Computed values

Ca6MnN5 (P63/mcm), neutral Ca_i center, 24-atom cell | DFT-PBE | M_tot per cell: 6 Bohr magnetons | maximum spin magnetic moment on a single atom: 2.167 Bohr magnetons
Sc2InN3 (P-3m1), neutral Va_Sc center, 24-atom cell | RPBE (remark: doubtful: the moment doesn't fit the electron count, so bands are partly filled on this k-mesh) | M_tot per cell: 1.461 Bohr magnetons | maximum spin magnetic moment on a single atom: 0.249 Bohr magnetons